formula, space group, system, theory, result
Cs₂CrClBr₅, I4mm, +1.2% biaxial strain in the (001) plane, DFT (PBEsol), mean density of states in a window of roughly ±0.2 eV centred on EF 1.077 states/eV per atom; spin polarization around the Fermi energy 73.80 %; largest atomic spin magnetic moment 2.094 μB; energy relative to the unstrained structure 0.467 meV per atom; mean in-plane stress σ∥ (positive = tensile) 0.121 GPa
NiZrGeAs, P4/nmm, at 4 GPa, DFT (PBEsol), mean density of states in a window of roughly ±0.2 eV centred on EF 0.722 states/eV per atom; spin polarization around the Fermi energy -20.22 %; largest atomic spin magnetic moment 0.145 μB